DFT results

formula & case & theory & remark & lower limit of log_10[R_uptake(Cu(111))/R_uptake(SiOCH)] at 350 °C \\
\hline
bare Cu(111) versus methylated amorphous SiO2 (a model of SiOCH), with 2.8 Si-CH3 and 1.4 OH per nm² & initial uptake of Co(CO)3(NO) with no inhibitor, precursor at 10 Pa & transition-state theory on optB88-vdW//r2SCAN+rVV10 (no better than guessing on published processes) & r2SCAN+rVV10 missed its lab check on sticking probabilities; first steps on ideal surfaces, not a film's selectivity; one patch of a glass that a learned potential made; the limits are for a further step that takes 1 s or no time; the slab may have a lower form; this approach missed its lab check on selectivity & 2.7 \\